Computed values

| crystal | symmetry | functional | volume-normalised absorption cross-section of a small spherical particle in water over 400–700 nm [μm²/μm³] | volume-normalised absorption cross-section of a small spherical particle in water over 700–1350 nm [μm²/μm³] |
|---|---|---|---|---|
| C2GaMn3 | P63/mmc | r2SCAN meta-GGA | 11 | 4.2 |
| BeFe2Ti3 | P4/mmm | r2SCAN meta-GGA | 7.7 | 2.7 |